Calculated properties

We ran HSE06 on a vacancy on the aluminum sublattice (VAl) in θ-Al$_2$O$_3$ [C2/m, no. 12] (charge -1, spin 1, on the Al site with 4 O at a mean 1.77 Å, about C2h symmetry, nucleus: Al with 4 O at 1.74 to 1.81 Å, 3.36 Å from the atom with the most spin, mean of 4 alike) and found that its ²⁷Al quadrupolar coupling constant is 7.68 MHz, its asymmetry parameter of the electric-field-gradient (EFG) tensor is 0.49 and its atomic spin population (Voronoi partitioning) is 0.000 electrons.
We ran DD-PBE0 on HSE06 geometries on an arsenic atom occupying a nitrogen lattice site (AsN) in wurtzite AlN (charge +1, spin 1/2, about C3v symmetry, nucleus: Al with 4 N at 1.86 to 1.93 Å, 4.77 Å from the atom with the most spin, mean of 3 alike) (remark: the sign means little, as η is near 1) and found that its ²⁷Al quadrupolar coupling constant is -5.94 MHz.